Computed values

Q: What does DFT-r2SCAN give for an O vacancy holding one H in amorphous InGaZnO4 (cooled at 270 K/ps) (charge -1, with H bonded to Zn at 1.66 Å, Zn at 1.66 Å, and 2.66 Å from the nearest O) (remark: a learned potential made the glass; this method's wavenumbers just missed their lab check)?
A: The highest-frequency H vibrational mode (harmonic) is 1631 cm-1 and the net atomic charge of H from Bader analysis is -0.44 e.

Q: What does r2SCAN-D4//ωB97X-D3(BJ) give for the gas-phase dissociative ionization e⁻ + GaMe2(nPr) → GaMe(nPr)⁺ + CH3 + 2 e⁻ (remark: not checked against measurements)?
A: The 0 K thermochemical threshold energy is 8.79 eV.

Q: What does ωB97M-V/C-PCM//B3LYP-D4 give for the breaking of the Ge-O bond in a cluster model of GeO2, Ge(OH)F2-OGe(OH)3, by aqueous H2O2 along a pathway that preserves the latter's O-O bond (with 3 extra explicit water molecules and 1 M etchant, via an associative route) (remark: this method missed its lab check; the change with temperature is unreliable)?
A: The log10 of the per-bond transition state theory rate in s⁻¹ at 80 °C in 1 M etchant is 7.0.

Q: What does LAK on r2SCAN geometries give for an O atom (bonded to 2 In and 2 Zn at 2.03 to 2.22 Å) in amorphous In-Zn oxide (In:Zn = 1:1) (defect-free, quenched sample 4) (remark: such values missed their lab check; a learned potential made the glass)?
A: The ¹⁷O quadrupole coupling C_Q (eQV_zz/h) is 1.75 MHz.

Q: What does rev-vdW-DF2 on r2SCAN+rVV10 geometries give for one Ru atom on an ideal, vacancy-free InSe ML membrane (freestanding) (remark: not checked against measurements; may not be converged)?
A: The cross-layer diffusion barrier from the global-minimum site is 3.04 eV.

Q: What does r2SCAN with HSE06 band edges give for interstitial Ni in ferroelectric LiTaO3 (R3c) (remark: a lower state may be missing; a charge may not be stable; such peaks were too low in GaN)?
A: The emission peak energy for radiative electron capture in charge state +3 is 2.44 eV.

Task: estimate the r2SCAN+rVV10 result for HfCl4 adsorbed on Ru(0001), with a quarter layer of O in hcp hollows (2×2) (coverage 0.99 per nm², intact).
Answer: net Bader charge of the adsorbate 0.00 e and adsorbate-induced work function change 0.16 eV

Q: What does DFT-r2SCAN give for an O atom (neighbours Zn at 1.99 Å (which has 4 O), In at 2.03 Å (4 O), In at 2.33 Å (4 O), In at 2.38 Å (6 O); 3.02 Å from the defect) at an O vacancy (charge +1; the missing O was bonded to 3 In; nearest metals In at 2.1 Å, In at 2.3 Å, In at 3.0 Å, Zn at 3.4 Å and Zn at 3.4 Å) in amorphous In-Ga-Zn oxide (In:Ga:Zn = 3:1:2) (remark: a learned potential made the glass; it may ionize in a larger cell; this form is never the stable one in HSE06)?
A: The s-orbital spin population in the atom's PAW sphere is 0.010 electrons and the p component of the local spin magnetization in the PAW sphere is 0.087 electrons.

Q: What does r2SCAN+rVV10 give for a free-standing (110) film of 18 cation layers cut from anatase (I41/amd) TiO2 (bare) (remark: not checked against measurements)?
A: The interlayer spacing between cation layers 7 and 8 (numbered from the surface, averaged over both faces) is 1.285 Å, the interlayer spacing between cation layers 8 and 9 (numbered from the surface, averaged over both faces) is 1.376 Å and the interlayer spacing between cation layers 9 and 10 (numbered from the surface, averaged over both faces) is 1.296 Å.

Task: estimate the PBE0-D3(BJ) result for the gas-phase reaction LaCp3(py) → LaCp3 + pyridine (py: pyridine) (remark: not checked against measurements).
Answer: bond strength as the dissociation enthalpy at T = 298 K 77.6 kJ/mol and entropy of reaction, ΔS_rxn (T = 298 K, P = 1 bar) 162 J/(mol K)

Q: What does DFT-HSE06 give for B on Ce's site in ceria (CeO2) (Fm-3m) (remark: not checked against measurements)?
A: The most positive stable charge is 3 e and the lowest stable net charge is -1 e.

Task: estimate the RPBE//rev-vdW-DF2 result for bond scission in MoOBr2* yielding MoOBr* + Br* on hexagonal MoSi2(10-11) terminated by Si atoms.
Answer: Ea from the adsorbed reactant 0.77 eV

Task: estimate the RPBE result for Bi substituting for Al at the Σ5 (210)[001] symmetric tilt grain boundary in fcc Al (one Bi atom per 0.18 nm² of boundary, pulled along its normal at 0 K with the lateral lattice held, 32-site bicrystal 4.0 Å across at its narrowest with boundaries 15 Å apart, strain counted from the clean bicrystal's length, tension positive) (remark: not fully relaxed).
Answer: stress along the loading direction at 16.5% strain 3.4 GPa and stress along the loading direction at 18% strain 3.4 GPa

Q: What does rev-vdW-DF2//r2SCAN+rVV10 give for PhSH adsorbed on hydroxylated α-Al2O3(0001), with 15.3 bridging OH per nm² (associative (non-dissociative) adsorption at 0.73 nm⁻²) (remark: not checked against measurements)?
A: The adsorption energy E_ads (negative = exothermic) is -0.70 eV.

Q: What does r2SCAN+rVV10 give for Mg and Si co-doped wurtzite AlN (8.33% and 8.33% of cation sites, respectively) (film orientation (0001), -3% biaxial strain, Al40Mg4Si4N48 simulation cell, one quasi-random structure)?
A: The average Born effective charge of N perpendicular to the c axis is -2.52 e and the average cc component of the Born effective charge tensor of N is -2.65 e.

Q: What does scalar-relativistic CCSD(T) give for an isolated Ne⁰–Na⁰ atom pair (lowest electronic state found, classical scattering, repulsive part of the potential, vs. center-of-mass energy) (remark: not checked against measurements)?
A: The MTCS at 100 eV is 2.27 Å², the MTCS at 300 eV is 1.05 Å², the MTCS at 1000 eV is 0.438 Å² and the MTCS at 3000 eV is 0.172 Å².

Q: What does B3LYP-D4/C-PCM give for the intermediate in the aqueous cleavage of the Si-H bond of Si(SiH3)2F-H (a cluster model of silicon) by water (3 further explicit waters, in pure water, associative path; at this point: adduct)?
A: The Si-H bond distance (bond to the leaving group) is 1.488 Å, the Si–O bond distance (new bond) is 1.912 Å and the angle between the newly bound group and the leaving group at the reaction center is 85 deg.

Task: estimate the r2SCAN+rVV10 result for 2,2,6,6-tetramethyl-3,5-heptanedione (enol) adsorbed on Si(100)-(2×1), with one H on each dimer atom (associative (non-dissociative) adsorption at 0.42 nm⁻²) (remark: at best metastable, as a reacted form is lower in r2SCAN+rVV10).
Answer: smallest interatomic distance between non-bonded adsorbate H and surface H atoms 2.27 Å and largest-magnitude change in C-C bond length on adsorption (signed) 0.010 Å

Task: estimate the HSE06 on r2SCAN geometries result for an H atom (of a hydroxyl; nearest O at 0.966 and 2.38 Å; its O has In at 2.16 Å (which has 6 O), Zn at 2.16 Å (5 O), Zn at 2.18 Å (5 O)) at interstitial H (charge +1; as a hydroxyl; nearest metals Zn at 2.6 Å, Zn at 2.6 Å, In at 2.6 Å, Zn at 2.8 Å and Zn at 2.8 Å) in a-InGaZnO (In:Ga:Zn = 5:1:6) (remark: such values missed their lab check, which had only other elements; a learned potential made the glass; includes a lasting rearrangement of the glass).
Answer: electric quadrupole coupling constant C_Q of the ²H nucleus 0.304 MHz and electric field gradient asymmetry parameter 0.04

Q: What does r2SCAN+rVV10 on rescaled rev-vdW-DF2 geometries give for substitutional Ru at a top-layer Si site of the Si-terminated PtSi(011) surface (ruthenium atom shifts off its nominal site on relaxing, crystal axes b < a < c) (remark: the same calculation in rev-vdW-DF2 missed its lab check on pure metals)?
A: The substitutional energy of Ru at the Si site (μ_Ru and μ_Si from the pure solids) is 2.33 eV and the impurity segregation energy, E(this site) − E(same site type 5.1 Å deep) is -0.31 eV.

Task: estimate the PBEsol + Boltzmann transport result for B19 RhMo (remark: the same calculation in r2SCAN missed its lab check; the lattice has imaginary phonons at 295 K in one or more functionals).
Answer: phonon-limited electrical resistivity along a at 295 K 11.4 μΩ cm, electron-phonon resistivity at 295 K along [010] 9.56 μΩ cm, c-axis phonon-limited resistivity at 295 K 11.2 μΩ cm and ρph,avg at 295 K (average over directions) 10.6 μΩ cm

Q: What does transition-state theory on r2SCAN+rVV10 give for the reaction Ru(EtCp)2 → C14H17Ru* + H* (by C-H scission; Ru(EtCp)2 = bis(ethylcyclopentadienyl)ruthenium) at a full inhibitor layer of butanal (bound by butanal → C4H7O* + ½ H2; 4.0 per nm²) on bare tungsten(110) (cell footprint 1.48 nm², gas pressure set to 10 Pa) (remark: not checked against measurements; assumes that the H is carried off; with estimated vibrations)?
A: The log10(r_net / s⁻¹) per site at 150 °C, competing reactions neglected is -16.4, the log10(r_net / s⁻¹) per site at 250 °C, competing reactions neglected is -13.6 and the log10(r_net / s⁻¹) per site at 350 °C, competing reactions neglected is -11.7.

Q: What does harmonic transition-state theory on optB88-vdW//rev-vdW-DF2 give for Ir(111): cyclo[CH(CH2CH3)CH2CH2CH2CH2]* → cyclo[C(CH2CH3)CH2CH2CH2CH2]* + H* (remark: the same calculation in rev-vdW-DF2 missed its lab check on barriers; further bonds break past the saddle)?
A: The lg(k_fwd/s⁻¹) at 200 °C is 6.1, the lg(k_fwd/s⁻¹) at 300 °C is 7.2, the lg(k_fwd/s⁻¹) at 400 °C is 8.1, the base-10 logarithm of the per-site reverse rate constant in s⁻¹ at 300 °C and unit coverages is 8.9 and the log10 of the reactive sticking coefficient at 300 °C is -1.2.

Task: estimate the harmonic transition-state theory on RPBE//rev-vdW-DF2 result for the reaction HCN* → CN* + H* on Al-terminated θ-CuAl2(001) (remark: the surface itself rearranges).
Answer: lg(k_fwd/s⁻¹) at 200 °C 4.7, lg(k_fwd/s⁻¹) at 300 °C 6.3, lg(k_fwd/s⁻¹) at 400 °C 7.5, base-10 logarithm of the per-site reverse rate constant in s⁻¹ at 300 °C and unit coverages 7.9 and log10 of the reactive sticking coefficient at 300 °C -1.5